- an O vacancy with added F near the interface of amorphous SiO2 on amorphous InGaZnO4 (model 2), 1.2 Å into the amorphous InGaZnO4 from interface 1: DFT-HSE06 (remark: one site in one model; the defect moves or rebonds away from this site; a nearby site is lower; a lower structure may be missing; not checked against measurements) E$_b$ (positive if bound) vs. interstitial F 7.0 Å into amorphous InGaZnO$_4$, E$_F$ at the valence band maximum of amorphous InGaZnO$_4$ -1.59 eV, binding energy (positive if bound) relative to interstitial F 7.0 Å into the amorphous InGaZnO$_4$, Fermi level at mid-gap of amorphous InGaZnO$_4$ 1.49 eV, E$_B$, positive when bound, relative to interstitial F 7.0 Å deep in amorphous InGaZnO$_4$, E$_F$ = E$_{CBM}$ of amorphous InGaZnO$_4$ 1.49 eV